First-principles data

At the harmonic transition-state theory on RPBE//rev-vdW-DF2 level, the reaction cyclo[CH(SiH)CHCHCHCH]* → (Cp)* + SiH* on Si/Ti-terminated Ti₅Si₃(0001) (remark: the program warned about an electronic state) shows a log10 of the forward rate constant in s⁻¹ at 200 °C of 11.7, a log10 of the forward rate constant in s⁻¹ at 300 °C of 12.0, a log10 of the forward rate constant in s⁻¹ at 400 °C of 12.3 and a lg(k_rev/s⁻¹) at 300 °C, site-normalised, unit coverages of 1.7.